Simulation summary

| Formula | Symmetry | System | Method | Remark | Result |
|---|---|---|---|---|---|
| davemaoite (CaSiO$_{3}$) | Pm$\bar{3}$m | - | WC | - | directionally averaged hole effective mass (harmonic mean) 0.853 mₑ |
| InScZnO$_{4}$ | R3m | (0001) biaxial strain, ε = +2% | revTPSS | doubtful | directionally averaged hole effective mass (harmonic mean) 0.726 mₑ |
| Ba2Zn2PSbO | Cm | - | PBEsol | - | directionally averaged hole effective mass (harmonic mean) 0.232 mₑ |
| La$_{2}$PbI$_{2}$ | R$\bar{3}$m | - | r2SCAN+rVV10 | - | directionally averaged hole effective mass (harmonic mean) 0.627 mₑ |
| In$_{2}$AlP$_{3}$ | Imm2 | with the lattice vectors of In$_{2}$AlAs$_{3}$ | AM05 | - | directionally averaged hole effective mass (harmonic mean) 0.154 mₑ |
| AlInTe$_{3}$ | R3m | - | rev-vdW-DF2 | - | directionally averaged hole effective mass (harmonic mean) 0.416 mₑ |
| Y$_{3}$Sc$_{3}$Al$_{2}$N$_{8}$ | R3m | - | r2SCAN+D3(BJ)-ATM | - | directionally averaged hole effective mass (harmonic mean) 0.449 mₑ |
| LiRuBi2O6 | R3 | - | r2SCAN | not the ground state | directionally averaged hole effective mass (harmonic mean) 1.286 mₑ; maximum site-projected spin moment 1.958 Bohr magnetons |
| BaCaHgAs$_{2}$ | Cmc2$_{1}$ | - | BLYP | - | directionally averaged hole effective mass (harmonic mean) 0.152 mₑ |
| NaAlSe$_{2}$ | I$\bar{4}$2d | - | mBEEF | doubtful: it relaxed to a cell whose proportions differ from the given one's by over 8% | directionally averaged hole effective mass (harmonic mean) 0.730 mₑ |
| CB$_{4}$Cl$_{6}$O | R3m | - | r2SCAN+D3(BJ) | doubtful | directionally averaged hole effective mass (harmonic mean) 6.178 mₑ |
| C$_{5}$H$_{3}$IN$_{2}$O$_{2}$ | P1 | at 4 GPa | vdW-DF-cx | - | directionally averaged hole effective mass (harmonic mean) 1.179 mₑ |